DFT results

* the aqueous cleavage of the Si-Cl bond of SiCl3-Cl by acid hydrolysis with H3O⁺, 3 further explicit waters, etchant at 1 mol/L, associative path: ωB97M-V/SMD//B3LYP-D4 (remark: this method missed its lab check; probably too high, as the hydronium must stay beside the bond) gas-phase electronic part of the Gibbs energy barrier at 25 °C 91.0 kJ/mol, continuum solvation part of the Gibbs energy barrier at 25 °C -82.4 kJ/mol, zero-point part of the Gibbs energy barrier at 25 °C 13.0 kJ/mol, thermal enthalpy part of the Gibbs energy barrier at 25 °C -4.3 kJ/mol, entropic (-TΔS) part of the Gibbs energy barrier at 25 °C 62.9 kJ/mol
* the aqueous cleavage of the Ge-O bond of Ge(OH)3-OGe(OH)3 (a cluster model of GeO2) by H3PO4, 3 further explicit waters, etchant at 1 mol/L, associative path: ωB97M-V/SMD//B3LYP-D4 (remark: this method missed its lab check) gas-phase electronic part of the Gibbs energy barrier at 25 °C -162.9 kJ/mol, continuum solvation part of the Gibbs energy barrier at 25 °C 123.8 kJ/mol, zero-point part of the Gibbs energy barrier at 25 °C 7.8 kJ/mol, thermal enthalpy part of the Gibbs energy barrier at 25 °C -9.3 kJ/mol, entropic (-TΔS) part of the Gibbs energy barrier at 25 °C 79.7 kJ/mol
* aqueous cleavage of the Si-Si bond of SiH2(OH)-SiH2PH2 (a cluster model of phosphorus-doped silicon) by F⁻, 3 further explicit waters, etchant at 1 mol/L, associative path: ωB97M-V/SMD//B3LYP-D4 (remark: this method missed its lab check) gas-phase electronic part of the Gibbs energy barrier at 25 °C -113.5 kJ/mol, continuum solvation part of the Gibbs energy barrier at 25 °C 93.7 kJ/mol, zero-point part of the Gibbs energy barrier at 25 °C 10.7 kJ/mol, thermal enthalpy part of the Gibbs energy barrier at 25 °C -3.5 kJ/mol, entropic (-TΔS) part of the Gibbs energy barrier at 25 °C 62.1 kJ/mol
* the aqueous oxidation of the Si-H bond of SiH(SiH3)2-H (a cluster model of silicon) by HO2⁻, 3 further explicit waters, etchant at 1 mol/L, multistep oxidation: ωB97M-V/SMD//B3LYP-D4 (remark: this method missed its lab check; probably too high, as this functional overestimates saddles with a long O-O bond) gas-phase electronic part of the Gibbs energy barrier at 25 °C -35.6 kJ/mol, continuum solvation part of the Gibbs energy barrier at 25 °C 70.8 kJ/mol, zero-point part of the Gibbs energy barrier at 25 °C 1.1 kJ/mol, thermal enthalpy part of the Gibbs energy barrier at 25 °C 1.6 kJ/mol, entropic (-TΔS) part of the Gibbs energy barrier at 25 °C 47.6 kJ/mol
* wet-etch step in which HF in water breaks the V-O bond of the V2O5 cluster model VO(OH)2-OVO(OH)2, 3 further explicit waters, etchant at 1 mol/L, a path on which the metal first binds the new group: ωB97M-V/SMD//B3LYP-D4 (remark: this method missed its lab check; the metal has fewer neighbors than in many solids, so may react far more easily than its film; the metal may hold too few waters; ωB97M-V's barriers on metals are below measured ones; forms with a further bridge, which can be much lower, were left out) gas-phase electronic part of the Gibbs energy barrier at 25 °C 43.4 kJ/mol, continuum solvation part of the Gibbs energy barrier at 25 °C -67.5 kJ/mol, zero-point part of the Gibbs energy barrier at 25 °C 19.7 kJ/mol, thermal enthalpy part of the Gibbs energy barrier at 25 °C -5.2 kJ/mol, entropic (-TΔS) part of the Gibbs energy barrier at 25 °C 65.3 kJ/mol
* Si-Ge bond breaking by H2O in the water-solvated SiH2(GeH3)-GeH3 cluster model of SiGe, 3 further explicit waters, in pure water, associative path: ωB97M-V/SMD//B3LYP-D4 (remark: this method missed its lab check; ωB97M-V's barriers for Ge and SiGe are far above those from measured etch rates) gas-phase electronic part of the Gibbs energy barrier at 25 °C 150.5 kJ/mol, continuum solvation part of the Gibbs energy barrier at 25 °C -77.7 kJ/mol, zero-point part of the Gibbs energy barrier at 25 °C -1.5 kJ/mol, thermal enthalpy part of the Gibbs energy barrier at 25 °C -0.8 kJ/mol, entropic (-TΔS) part of the Gibbs energy barrier at 25 °C 44.7 kJ/mol
* hydrolysis of the Si–Si bond in the SiGe cluster model SiH(GeH3)(SiH3)-SiH3 in aqueous solution, 3 further explicit waters, in pure water, direct path with no adduct: ωB97M-V/SMD//B3LYP-D4 (remark: this method missed its lab check) gas-phase electronic part of the Gibbs energy barrier at 25 °C 164.5 kJ/mol, continuum solvation part of the Gibbs energy barrier at 25 °C -58.7 kJ/mol, zero-point part of the Gibbs energy barrier at 25 °C -8.3 kJ/mol, thermal enthalpy part of the Gibbs energy barrier at 25 °C -1.4 kJ/mol, entropic (-TΔS) part of the Gibbs energy barrier at 25 °C 47.0 kJ/mol
* the aqueous oxidation of the In-P bond of InCl2(H2O)-PH2 (a cluster model of InP) by Br2, 3 further explicit waters, etchant at 1 mol/L, multistep oxidation: ωB97M-V/SMD//B3LYP-D4 (remark: this method missed its lab check; rough, as its top isn't a saddle; the metal has fewer neighbors than in many solids, so may react far more easily than its film; the metal may hold too few waters; ωB97M-V's barriers on metals are below measured ones) gas-phase electronic part of the Gibbs energy barrier at 25 °C -81.2 kJ/mol, continuum solvation part of the Gibbs energy barrier at 25 °C 37.4 kJ/mol, zero-point part of the Gibbs energy barrier at 25 °C 7.2 kJ/mol, thermal enthalpy part of the Gibbs energy barrier at 25 °C -1.6 kJ/mol, entropic (-TΔS) part of the Gibbs energy barrier at 25 °C 61.7 kJ/mol